DFT results

bare Ru(0001), N atom (in C2H6N; bonded to 2 C, and to 2 Ru of the surface) of the adsorbed product of the step Hf(NMe2)4 → Hf(NMe2)3* + NMe2*, coverage 0.99 per nm²
functional: PBEsol ΔSCF on r²SCAN+rVV10 geometries
remark: not checked against measurements; the product may have lower forms
BE(N 1s) + Φ(adsorbate-free surface) − BE(N 1s, N bonded to 2 C and Hf in Hf(NMe2)4 gas): 0.71 eV

hydroxylated m-HfO₂(-111) with terminal and bridging OH coverages of 2.3 and 2.3 nm⁻², N atom (in C8H21HfN2O; bonded to 2 C and Hf) of the adsorbed product of the step O-Hf(NEt2)3* + H2O → O-Hf(NEt2)2(OH)* + HNEt2 (earlier: Hf(NEt2)4 binds at O-H and loses NEt2 as HNEt2), at a coverage of 0.76/nm²
functional: r²SCAN ΔSCF on r²SCAN+rVV10 geometries
remark: not checked against measurements; the product may have lower forms
core-level N 1s binding-energy shift (relative to N bonded to 2 C and Hf in gaseous Hf(NEt2)4): 0.11 eV
initial-state part of the N 1s shift (relative to N bonded to 2 C and Hf in gaseous Hf(NEt2)4): 0.80 eV
final-state (screening) part of the N 1s shift (relative to N bonded to 2 C and Hf in gaseous Hf(NEt2)4): -0.69 eV

β-Si3N4 (space group P63/m), C on N's site next to Si on N's site, charge 0, on the N site with 3 Si at 1.73 Å, atom: N with 3 Si at 1.75 to 1.76 Å, 3.3 Å from the defect
functional: HSE06 ΔSCF on r²SCAN geometries
remark: such values missed their lab check
N 1s BE shift referenced to the same crystallographic site in the pristine host: 0.37 eV
N 1s core-level binding energy shift relative to the average over N sites in the perfect crystal: 0.07 eV

α-cristobalite SiO2(101) with 4.9 single silanols per nm², N atom (in a molecule with no bond to the surface; bonded to H and 2 Si; accepting an H bond from O) of intact adsorbed SiMe3(NHSiMe3), coverage 0.61 per nm²
functional: HSE06 ΔSCF on r²SCAN+rVV10 geometries
remark: not checked against measurements
core-level N 1s binding-energy shift (relative to N bonded to H and 2 Si in gaseous SiMe3(NHSiMe3)): 0.47 eV

Mo(110), with half a layer of O in threefold hollows (2×1), N atom (bonded to 2 C) of intact adsorbed 1,2,4-triazole, coverage 0.89 per nm²
functional: PBEsol ΔSCF on r²SCAN+rVV10 geometries
remark: not checked against measurements
core-level N 1s binding-energy shift (relative to N bonded to 2 C in gaseous triazole, after adding the adsorbate-free surface's work function): -0.87 eV

SiO₂/Si₃N₄ interface model 2, N atom (bonded to 3 Si at 1.72 to 1.93 Å; 1.9 Å from the defect's centre; 1.3 Å into the amorphous Si3N4 from the interface) at a Si dangling bond (backed by three N) (charge -1; 2.3 Å into the amorphous Si3N4 from the interface) in a stack
functional: HSE06 ΔSCF
remark: atoms' shifts narrowly missed their lab check; one small model of the interface
N 1s core-electron binding energy shift (ΔCEBE), zeroed at the interior average of the amorphous Si₃N₄ film without the defect: -1.15 eV

elemental silicon (Si), N-C pair (N_Si–C_Si), charge -1, atom: N with 3 Si at 1.83 Å, part of the defect
functional: PBEsol ΔSCF on r²SCAN geometries
remark: such values missed their lab check; one k-point can split like atoms by about 0.3 eV
N 1s XPS chemical shift vs. N on the Si site (q = -1): 0.21 eV

bixbyite In2O3 (space group Ia-3), C on O's site next to N on O's site, charge +3, atom: N with 1 C at 1.29 Å and 3 In at 2.22 to 2.42 Å, part of the defect
functional: HSE06 ΔSCF on r²SCAN geometries
remark: such values missed their lab check
N 1s XPS chemical shift vs. N on the O site (q = -1): 3.46 eV

wurtzite GaN (space group P63mc), As on N's site next to a vacancy of N, charge -1, atom: N with 4 Ga at 1.89 to 2.00 Å, 3.4 Å from the defect
functional: r²SCAN ΔSCF
remark: such values missed their lab check
N 1s core-level shift (CLS) referenced to the ideal bulk crystal: -0.87 eV
initial-state component of the nitrogen 1s XPS chemical shift, referenced to the defect-free host: -0.73 eV
final-state relaxation contribution to the N 1s BE shift from the perfect-lattice value: -0.14 eV

aluminium nitride (AlN), H-vacancy pair (Hᵢ–V_N), charge -2, atom: N with 4 Al at 1.83 to 1.95 Å, 2.3 Å from the defect
functional: r²SCAN ΔSCF
remark: such values missed their lab check
N 1s core-level shift (CLS) referenced to the ideal bulk crystal: -1.57 eV
initial-state component of the nitrogen 1s XPS chemical shift, referenced to the defect-free host: -1.42 eV
final-state relaxation contribution to the N 1s BE shift from the perfect-lattice value: -0.15 eV

GaN capped with Si₃N₄ on its polar surfaces, N atom (bonded to 3 Si at 1.81 to 1.83 Å; 4.4 Å from the defect's centre; 2.0 Å into the amorphous Si3N4 from the interface at the N face (000-1) of GaN) at an N vacancy (charge +1; 5.5 Å into the amorphous Si3N4 from the interface at the Ga face (0001) of GaN) in a stack
functional: r²SCAN ΔSCF on HSE06 geometries
remark: atoms' shifts narrowly missed their lab check; one small model of the interface; includes this model's interface dipole
ΔBE(N 1s) vs. the interior average of defect-free GaN: 1.05 eV

OH-terminated amorphous Al₂O₃ (7.2 OH nm⁻²), N atom (in C6H19AlN3; bonded to H, 2 C and Al; donating an H bond to O) of reacted Al(NMe2)3 (turned into C6H19AlN3 (with H from the slab, on Al and O)), at a coverage of 0.90/nm²
functional: r²SCAN ΔSCF on r²SCAN+rVV10 geometries
remark: not checked against measurements; one small patch, and a learned potential made the glass; the surface is metastable, as it has a lower form; other products may be lower
E_b(N 1s) − E_b(1s of N bonded to 2 C and Al in gaseous Al(NMe2)3): 2.52 eV
initial-state part of the N 1s shift (relative to N bonded to 2 C and Al in gaseous Al(NMe2)3): 2.95 eV
final-state (screening) part of the N 1s shift (relative to N bonded to 2 C and Al in gaseous Al(NMe2)3): -0.43 eV